Computed values

Crystal  Space group  Case  Functional  Remark  Result
orthorhombic AgAuIn4  Ama2  -  r²SCAN+SOC  doubtful  DOS near E_F (about ±0.4 eV) 0.325 states/eV per atom
rhombohedral ordered NbGa0.5Al1.5  R-3m  -  PBEsol  -  min. optical phonon freq. at Γ (imag. as negative) 87.37 1/cm
trigonal Cd3Zn3Se5Te  P3m1  biaxial ε_∥ = -0.8%, (0001) plane  HSE06  -  mean atomic volume 26.7 Å³/atom
NiAg5In4  C2/m  -  PET-OMat-S (machine-learned potential)  -  formation energy from the elements 0.00 eV atom⁻¹